DFT results

With LAK, we obtain for WHf4Se5Te5 in P3m1, trigonal (remark: doubtful: the average over energy may be far from the value at the Fermi level itself, and can even change the other way) a density of states within about 0.4 eV of the Fermi level of 0.261 states/eV per atom. With r²SCAN, we obtain for the Ba-Zn-Ag-Al compound Ba4ZnAg2Al in Cm, monoclinic a density of states within about 0.4 eV of the Fermi level of 0.890 states/eV per atom and an energy relative to the Pmm2 order with 50% unlike pairs of -0.683 meV/atom. With DFT-LDA, we obtain for Sn2Ta2S7Se in P3m1, trigonal (+4.5% [11-20]/[1-100] shear strain) a density of states within about 0.4 eV of the Fermi level of 0.313 states/eV per atom. Calculations on W2FePt9 in P4/mmm with HSE yield a density of states within about 0.4 eV of the Fermi level of 0.534 states/eV per atom, a spin polarisation near the Fermi level of -71.26 % and a largest spin moment on one atom of 3.706 μB. With optB86b-vdW+SOC, we obtain for MnBPb in P21/m, monoclinic (FM configuration) a density of states within about 0.4 eV of the Fermi level of 0.693 states/eV per atom, a largest spin moment on one atom of 2.240 μB and a largest orbital moment on one atom, in size of 0.020 μB. Calculations on the Ta-Ni-Pt compound TaNiPt in C2/m, monoclinic (pressurized to 3 GPa) with TM (remark: doubtful: the average over energy may be far from the value at the Fermi level itself, and can even change the other way) yield a density of states within about 0.4 eV of the Fermi level of 0.467 states/eV per atom. Calculations on Al6Rh2IrCo2Ru in Pmm2, orthorhombic (ordered Pmm2 structure with 33% unlike-atom pairs) with HSE yield a density of states within about 0.4 eV of the Fermi level of 0.138 states/eV per atom. Calculations on PbInZn4Si2As8 in Amm2, orthorhombic (+2% [010] uniaxial strain) with r²SCAN yield a density of states within about 0.4 eV of the Fermi level of 0.305 states/eV per atom, an energy relative to the unstrained cell of 1.963 meV/atom and a uniaxial stress, positive in tension of 1.601 GPa. With BEEF-vdW, we obtain for the Mn-Cu compound MnCu2 in Pnma, orthorhombic a density of states within about 0.4 eV of the Fermi level of 0.650 states/eV per atom and a largest spin moment on one atom of 3.158 μB. With HSE, we obtain for tungsten molybdenum oxide (WMo2O8) in C2/m, monoclinic a density of states within about 0.4 eV of the Fermi level of 0.195 states/eV per atom. With r2SCAN-L, we obtain for tin bismuth selenide (Sn3Bi2Se6) in P-31m, trigonal (remark: doubtful: the cell's symmetry or starting geometry may have kept it from a lower structure) a density of states within about 0.4 eV of the Fermi level of 0.098 states/eV per atom. With r2SCAN+D3(BJ), we obtain for strontium tantalum titanium oxide (Sr3Ta2TiO9) in P-3m1, trigonal (-2.4% [11-20] uniaxial strain) a density of states within about 0.4 eV of the Fermi level of 0.223 states/eV per atom, an energy relative to the unstrained cell of 5.606 meV/atom and a uniaxial stress, positive in tension of -5.961 GPa. With GGA-PBEsol, we obtain for the Y-Ag-Al-Ga compound Y6Ag4AlGa in C2/m, monoclinic a density of states within about 0.4 eV of the Fermi level of 0.848 states/eV per atom. Calculations on cesium chromium sulfide (CsCrS2) in Immm, orthorhombic (in the ferromagnetic phase) with GGA-PBEsol yield a density of states within about 0.4 eV of the Fermi level of 0.738 states/eV per atom, a spin polarisation near the Fermi level of 23.04 % and a largest spin moment on one atom of 0.335 μB. Calculations on ZrW3S7Te in P3m1, trigonal (under biaxial strain of +0.8% in the (0001) plane) with HSE06+D3(BJ) yield a density of states within about 0.4 eV of the Fermi level of 0.112 states/eV per atom. With DFT-LDA, we obtain for Ga2Cu4AgLiS8 in Amm2, orthorhombic (under biaxial strain of +1% in the (010) plane) a density of states within about 0.4 eV of the Fermi level of 0.640 states/eV per atom. With r²SCAN, we obtain for the Ta-Nb-Cr-Mo compound Ta8Nb2CrMo in I4/mmm, tetragonal a density of states within about 0.4 eV of the Fermi level of 1.151 states/eV per atom. With r²SCAN, we obtain for the Mg-Rh-Pt compound Mg6RhPt5 in Cmmm, orthorhombic (-3% [010] uniaxial strain) a density of states within about 0.4 eV of the Fermi level of 0.252 states/eV per atom, an energy relative to the unstrained cell of 3.560 meV/atom and a uniaxial stress, positive in tension of -2.260 GPa. With r²SCAN, we obtain for NbTaCN in C2, monoclinic a density of states within about 0.4 eV of the Fermi level of 0.290 states/eV per atom and an energy relative to the C2/m order of 0.376 meV/atom. Calculations on Ca2Sc3S6 in C2/m with HSE yield a density of states within about 0.4 eV of the Fermi level of 0.255 states/eV per atom. Calculations on Li3MgIr4Zn4 in Cm with HSE yield a density of states within about 0.4 eV of the Fermi level of 0.451 states/eV per atom. Calculations on the W-Ga compound WGa12 in Im-3, cubic with BEEF-vdW (remark: doubtful: this method may have relaxed the cell to another structure than the given one) yield a density of states within about 0.4 eV of the Fermi level of 0.243 states/eV per atom. Calculations on ordered PtGe0.5Sn0.5 in Amm2, orthorhombic with r2SCAN+SOC yield a density of states within about 0.4 eV of the Fermi level of 0.396 states/eV per atom. With OFR2, we obtain for orthorhombic TiNiSi in Pnma (-2% uniaxial strain along [100]) a density of states within about 0.4 eV of the Fermi level of 0.528 states/eV per atom.